| formula | symmetry | method | remark | result |
|---|---|---|---|---|
| Ba7SrAu3 | Cm | r2SCAN+rVV10 | - | electron count per formula unit in the interstitial region 0.02 |
| PbBiS2F | No. 129 | r2SCAN shifted to the HSE06 gap + SOC | - | n(E ⊥ c) at 589 nm 4.65; index of refraction along c at a wavelength of 589 nm 3.25 |
| C5H9NO3S | No. 19 | r2SCAN+rVV10 | - | magnitude of CQ(S) 39.7 MHz; highest nuclear quadrupole resonance frequency of sulfur 21.2 MHz |
| CaRh2TeO6 | R3 | DFT-r2SCAN | - | average volume of calcium atoms by Bader partitioning 11.7 Å³; average volume of rhodium atoms by Bader partitioning 12.3 Å³; average volume of tellurium atoms by Bader partitioning 14.7 Å³; average volume of oxygen atoms by Bader partitioning 11.3 Å³ |
| TiPd2Au | No. 123 | DFT-r2SCAN | - | Ti 3d contribution to N(EF) in states per eV per Ti atom 1.18; Pd 4d contribution to N(EF) in states per eV per Pd atom 0.16; Au 5d contribution to N(EF) in states per eV per Au atom 0.050 |
| ZrTe2Br5 | No. 12 | DFT-HSE06 | - | calculated smallest direct gap 1.54 eV; calculated Eg^SOC 1.44 eV; calculated lowest direct energy gap with spin–orbit effects 1.54 eV |
| CaSc3Cu8 | No. 156 | DFT-r2SCAN | - | hyperbolic bandwidth 0.00 eV; interband ε2 averaged over 800–2500 nm 43 |
| RaLa2Mn2O7 | No. 139 | r2SCAN+U | - | wavelength of the dip in reflectivity 500 nm; reflectance at the dip 8 % |
| Cs3AcV2O8 | P-3m1 | r2SCAN shifted to the HSE06 gap | - | direct absorption onset at α = 1 μm⁻¹ 5.15 eV; calculated absorption edge offset above Eg 0.00 eV; direct absorption onset at α = 10 μm⁻¹ 5.39 eV; direct contribution to the absorption coefficient at 589 nm 0.00 per μm; ideal solar cell efficiency for a 0.5 μm thick absorber with direct absorption only 0.0 % |
| La6Co2Zn | No. 71 | DFT-r2SCAN | - | cell volume per atom 28.2 Å3/atom |
| AgCrTe2 | No. 160 | r2SCAN+rVV10 | - | AFM ordering temperature (TN) 106 K; TMF 335 K; Curie–Weiss θ 335 K; magnon bandwidth 92 meV |
| SrSc2In3 | No. 123 | DFT-r2SCAN | - | number of electrons in occupied 3d states per Sc atom 1.8; Sc 3d-band center vs. EF (occupied states) -1.70 eV; number of electrons in occupied 5s states per In atom 1.3; In 5s-band center vs. EF (occupied states) -5.72 eV; number of electrons in occupied 5p states per In atom 2.5; In 5p-band center vs. EF (occupied states) -2.24 eV |
| K2AuO2 | I4/mmm | DFT-r2SCAN | - | largest spin magnetic moment in an atom-centered sphere 0.33 μ_B |
| Sr2Ru3O10 | P-1 | DFT-r2SCAN | - | electron effective mass at 39° from the normal to the bc plane 2.1 m₀; electron effective mass m* along a direction tilted 23° from the reciprocal axis b* 9.0 m₀; conduction-band effective mass at 45° from the a axis 17 m₀ |
| Sr2Pt6AlP | No. 166 | DFT-r2SCAN | - | shear modulus G 28.1 GPa; tensile modulus 78.3 GPa; Poisson's ratio (μ) 0.39; mass density 11.5 g/cm3; bulk modulus 123 GPa; AU 1.1 |
| Mg3NiRu2Sn3 | No. 189 | DFT-HSE06 | - | calculated VBM–CBM gap 0.00 eV |
| ScHfPtCu | No. 216 | DFT-r2SCAN | - | bare intraband plasma frequency ħω_p 3.90 eV; ħω of the lowest plasmon 12.92 eV; localized surface plasmon resonance quality factor −ε1/ε2 at 633 nm 0.58; solar absorptance αs (opaque) 42 %; T_vis of a 10 nm film 55 %; interband ε2 averaged over 800–2500 nm 38 |
| AlVO3 | Pnma | r2SCAN+U | - | calculated VBM–CBM gap 1.71 eV |
| CaNb2O4 | No. 57 | r2SCAN shifted to the HSE06 gap | - | long-wavelength refractive index 2.72; optical dielectric constant 7.41; refractive index at 589 nm 3.07; birefringence Δn at long wavelengths 0.813; birefringence at a wavelength of 589 nm 1.207; direct absorption onset at α = 1 μm⁻¹ 2.44 eV |
| Fr2CoSiO4 | No. 36 | r2SCAN+U | - | effective mass of electrons 0.39 m₀ |
| BaPd4Sn4 | No. 87 | DFT-r2SCAN | metallic, and in good metals electrons carry most of the heat | B/G 3.44; P-wave velocity VP 3.83 km s⁻¹; transverse acoustic velocity 1.75 km s⁻¹; average sound speed v_avg 1.98 km s⁻¹; TD 204 K; lower limit of lattice thermal conductivity 0.49 W/m-K |
| Zr6As2S | No. 12 | DFT-r2SCAN | - | number of electrons in occupied 4d states per Zr atom 3.2; Zr 4d-band center vs. EF (occupied states) -1.95 eV; number of electrons in occupied 4s states per As atom 1.5; As 4s-band center vs. EF (occupied states) -11.85 eV; number of electrons in occupied 4p states per As atom 3.7; As 4p-band center vs. EF (occupied states) -4.00 eV |
| ZnSnP4O12 | C2/c | DFT-HSE06 | - | calculated smallest direct gap 5.10 eV; calculated Eg^SOC 4.87 eV; calculated lowest direct energy gap with spin–orbit effects 5.05 eV |
| C18H14FNO4 | No. 4 | r2SCAN+rVV10 shifted to the HSE06 gap | - | long-wavelength refractive index 1.75; optical dielectric constant 3.05; refractive index at 589 nm 1.79; birefringence Δn at long wavelengths 0.240; birefringence at a wavelength of 589 nm 0.268; V-number 26 |